clean Ru(0001) vs. a-Si3N4, σ(NH2) = 4.3 nm⁻², σ(NH) = 4.3 nm⁻², initial uptake of tricarbonyl(trimethylenemethane)ruthenium after the inhibitor bis(dimethylamino)dimethylsilane (100 Pa; a layer with a one-molecule gap in each cell wherever it stays), precursor at 10 Pa | transition-state theory on optB88-vdW//r²SCAN+rVV10 (no better than guessing on published processes) (remark: r2SCAN+rVV10 missed its lab check on sticking probabilities; first steps on ideal surfaces, not a film's selectivity; one patch of a glass that a learned potential made; the limits are for a further step that takes 1 s or no time; the slab has a lower form; this approach missed its lab check on selectivity; uptake on Ru(0001) may be too high) | minimum log10 ratio of the uptake rate on Ru(0001) to that on Si3N4 at 150 °C 6.9 | minimum log10 ratio of the uptake rate on Ru(0001) to that on Si3N4 at 250 °C 6.4 | minimum log10 ratio of the uptake rate on Ru(0001) to that on Si3N4 at 350 °C 6.1 | upper estimate of log10 of the uptake rate on Ru(0001) relative to Si3N4 at 150 °C 11.8 | upper estimate of log10 of the uptake rate on Ru(0001) relative to Si3N4 at 250 °C 11.8 | upper estimate of log10 of the uptake rate on Ru(0001) relative to Si3N4 at 350 °C 10.5